RbCO3 (C2/c) / r2SCAN / electron density of states mass: 11 m_e / effective density of conduction states at 300 K: 8.9e+20 per cm³ / distance to the next conduction band: 0.00 eV / hole mass: 7.9 m_e / hole density of states mass: 22 m_e / effective density of valence states at 300 K: 2.6e+21 per cm³
B₂MnO₆Ti (R-3, rhombohedral) / r²SCAN+U / electron density of states mass: 22 m_e / effective density of conduction states at 300 K: 2.6e+21 per cm³ / distance to the next conduction band of its spin: 0.00 eV / hole mass: 3.0 m_e / hole density of states mass: 4.1 m_e / effective density of valence states at 300 K: 2.1e+20 per cm³